Calculated properties

Compound & Space group & Case & Functional & Result \\
\hline
ZnO (zinc(II) oxide) & F-43m, No. 216 & under uniaxial strain of -2.4% in the [110] direction, other dimensions fixed & LDA & lowest optical phonon at the zone centre (negative if imaginary) 414.4 cm⁻¹ \\
Cl6 Cs2 Hg1 Sn1 & R-3, No. 148 & - & PBEsol & density 4.260 g/cm³; mean distance to the nearest neighbour 2.857 Å; lattice constant a 7.627 Å; lattice constant c 18.52 Å; mean distance from the Cl site to its 2 nearest neighbours 2.697 Å \\